First-principles data

Crystal, Space group, Theory, Sommerfeld coefficient γ [mJ/(mol K²)]
SrNiSb, I41md, PBEsol with the coupling to phonons, 4.87
ZrThP2, No. 166, PBEsol with the coupling to phonons, 6.11
ZnBa2GeSi2, No. 44, PBEsol with the coupling to phonons, 7.48
Tl3Ba, No. 63, PBEsol with the coupling to phonons, 8.97
HgSn7, P6/mmm, PBEsol with the coupling to phonons, 16.30
Ti2CN, No. 166, PBEsol with the coupling to phonons, 4.40
OsZr5, No. 12, PBEsol with the coupling to phonons, 32.91
Ru3ReY2, No. 194, PBEsol with the coupling to phonons, 23.70
Ho2CBi, No. 194, PBEsol with the coupling to phonons, 3.68
HgTi2C, No. 194, PBEsol with the coupling to phonons, 5.14
MoTi2B2, No. 65, PBEsol with the coupling to phonons, 12.02
LuGe3, No. 63, PBEsol with the coupling to phonons, 4.43